DFT results

compound; symmetry; case; method; remark; result
cubic Ni3Si; Pm-3m; additional atom of chromium, kick-out configuration on an Ni site; r2SCAN; -; "Bader charge on Cr 0.87 e; atomic magnetic moment of chromium 2.80 Bohr magnetons; relaxation volume ΔV_rel 22.6 Å3; minimum Cr-Ni distance 2.50 Å; minimum Cr-Si distance 2.58 Å"
cubic IrAl; Pm-3m; Cr diffusion via vacancies, substituting for Ir, as a complex with a vacant Ir site; r2SCAN; -; "Bader charge on Cr at the saddle point 0.37 e; magnetic moment of Cr at the transition state 2.88 Bohr magnetons; relaxation volume at the saddle point 3.7 Å3; shortest Cr-Al interatomic distance at the saddle point 2.62 Å; shortest Cr-Ir interatomic distance at the saddle point 2.90 Å"
hexagonal Ti3SiC2; P63/mmc; Cr diffusion via vacancies, substituting for Si, as a complex with a vacant Si site; r2SCAN; -; "Bader charge on Cr in the most stable configuration -0.14 e; local magnetic moment on Cr in the most stable configuration 3.06 Bohr magnetons; defect-induced volume change upon relaxation, lowest-energy state 5.0 Å3; shortest Cr–Ti interatomic distance in the most stable configuration 2.75 Å; shortest Cr–Si interatomic distance in the most stable configuration 2.80 Å"
cubic RuTi; Pm-3m; Cr_Ti; r2SCAN; -; "Bader charge on Cr 0.76 e; atomic magnetic moment of chromium 2.42 Bohr magnetons; relaxation volume ΔV_rel -2.0 Å3; minimum Cr-Ru distance 2.66 Å; minimum Cr-Ti distance 3.03 Å"
Ta; P42/mnm; Cr on Ta's site, the lowest of the inequivalent sites; r2SCAN; -; "Bader charge on Cr -0.29 e; atomic magnetic moment of chromium 1.53 Bohr magnetons; relaxation volume ΔV_rel -6.4 Å3; minimum Cr-Ta distance 2.68 Å"
Cr interstitial in hydrogenated amorphous silicon nitride (a-SiN:H, 20 at.% H); -; charge state +1, ground-state site in each structural model, averaged over models; r2SCAN; "the glass is a bond-switching model; the guest binds to a flaw of the glass in some cells"; "Bader charge on the Cr atom 1.34 e; total magnetic moment 3.5 Bohr magnetons"
trigonal V2N; P-31m; Cr diffusing interstitially; r2SCAN; -; "Bader charge on Cr in the most stable configuration -0.74 e; local magnetic moment on Cr in the most stable configuration 0 Bohr magnetons; defect-induced volume change upon relaxation, lowest-energy state 13.7 Å3; shortest Cr–V interatomic distance in the most stable configuration 1.95 Å"
NbSi2; P6222; Cr on Nb's site; r2SCAN; -; "Bader charge on Cr 0.61 e; atomic magnetic moment of chromium 1.64 Bohr magnetons; relaxation volume ΔV_rel -6.3 Å3; minimum Cr-Si distance 2.55 Å; minimum Cr-Nb distance 3.25 Å"